First-principles data

the barium gallium molybdenum sulfide BaGa2MoS6 (P21) was studied in DFT-r2SCAN, where its E_f equals -1.23 eV/atom.

Within DFT-r2SCAN, the tantalum nitride TaN (P3m1) is found to have an E_f of -1.29 eV/atom. As measured, TaN (phase not stated) has a formation enthalpy of -58.2 kcal/mol (298 K).

TcAg2Zn intermetallic (P4/nmm) (ISPIN = 1) was studied in DFT-r2SCAN, where its E_f equals -0.03 eV/atom.

AgMo2AsS3 (Pm) was studied in r2SCAN+rVV10, where its E_f equals -0.61 eV/atom.

MgTa2N4 (Fd-3m) was studied in DFT-r2SCAN, where its E_f equals -1.26 eV/atom.

Within r2SCAN+U, the iron oxide Fe4O5 (C2) is found to have an E_f of -1.45 eV/atom.

Within DFT-r2SCAN, the zirconium titanium nitride Zr2TiN4 (P4122) is found to have an E_f of -1.68 eV/atom.

Lu2MgTaO5N (Pc) was studied in r2SCANh, where its E_f equals -3.15 eV/atom.

Within DFT-r2SCAN, the gallium hafnium nitride GaHf3N5 (P21/m) is found to have an E_f of -1.55 eV/atom.

Within DFT-r2SCAN, GdNbSiN4 (Pnma) is found to have an E_f of -1.28 eV/atom.

Within DFT-r2SCAN, the yttrium molybdenum nitride Y2MoN3 (Pm) is found to have an E_f of -1.47 eV/atom.

Cs2Ni3F8 (C2/m) was studied in r2SCAN+U, where its E_f equals -2.50 eV/atom.

Within r2SCAN+rVV10, Zn3TeSe2O4 (P21) is found to have an E_f of -1.07 eV/atom.

Within DFT-r2SCAN, the zirconium carbide Zr7C2 (P-3m1) is found to have an E_f of -0.47 eV/atom.

ZrO(CO3) (Pnma) was studied in r2SCAN+rVV10, where its E_f equals -2.52 eV/atom.

Within DFT-r2SCAN, the zinc tungsten oxide Zn7W3O13 (P1) (ISPIN = 1) is found to have an E_f of -1.71 eV/atom.

the cobalt hafnium tin oxide CoHfSnO6 (P321) was studied in r2SCAN+U+rVV10, where its E_f equals -2.20 eV/atom.

Within DFT-r2SCAN, Nb4CrMn2Be6 intermetallic (R-3m) is found to have an E_f of -0.09 eV/atom.

SrInSbO5 (P212121) (no spin) was studied in DFT-r2SCAN, where its E_f equals -2.14 eV/atom.

Within DFT-r2SCAN, the strontium lanthanum copper oxide SrLa2CuO5 (C2/m) is found to have an E_f of -2.91 eV/atom.

Within DFT-r2SCAN, the gold scandium ruthenium oxide Au2ScRuO6 (Pn-3) is found to have an E_f of -1.30 eV/atom.

Y2NiBC2 (P4/nmm) was studied in DFT-r2SCAN, where its E_f equals -0.44 eV/atom.

Within r2SCAN+rVV10, NiSi2S5 (P63/mmc) is found to have an E_f of -0.40 eV/atom.

Within DFT-r2SCAN, LiMnNiGe (F-43m) is found to have an E_f of -0.35 eV/atom.

Within DFT-r2SCAN, FeCoRu2As8 (P2/m) is found to have an E_f of -0.33 eV/atom.

GeNbO4 (C2/m) was studied in DFT-r2SCAN, where its E_f equals -2.31 eV/atom.

Within r2SCAN+rVV10, Sn2O4Se (Imm2) is found to have an E_f of -1.59 eV/atom.

Within DFT-r2SCAN, Ba2Mn2Ni5ZnGe2As2 (I4/mmm) is found to have an E_f of -0.53 eV/atom.

Within DFT-r2SCAN, the cesium bismuth molybdenum selenide CsBiMoSe5 (P1) is found to have an E_f of -0.66 eV/atom.

the scandium vanadium oxide Sc4V2O9 (P-3c1) was studied in DFT-HSE06, where its E_f equals -3.37 eV/atom.

ordered Rb0.5K0.5S (P-62m) was studied in r2SCAN+rVV10, where its E_f equals -1.09 eV/atom.

Within DFT-r2SCAN, the platinum chromium telluride Pt2Cr3Te4 (P3m1) is found to have an E_f of -0.29 eV/atom.